According to r2SCAN ΔSCF on r2SCAN+rVV10 geometries, a surface Ta atom (bonded to 5 N, and to O of the adsorbate; 0.1 Å below the adsorbate-free surface's top heavy atom; Ta-N 1.96 to 2.35 Å, Ta-adsorbate O 1.94 Å) beside reacted O3 (split into 3 × O (on Ta)) on distorted form of the adsorbate-free c-TaN(100) surface (adsorption density 0.65 nm⁻²) (remark: its lab check passed, but had no case like this; the thin slab distorts; the surface is metastable, as it has a lower form; the slab is probably too thin, so it may be 0.4 eV off; its calibration, in a metal, may not carry over; other products may be lower) has a binding energy of the Ta 4f7/2 photoemission line (zero at the Fermi level, calibrated using one measured line) of 24.55 eV.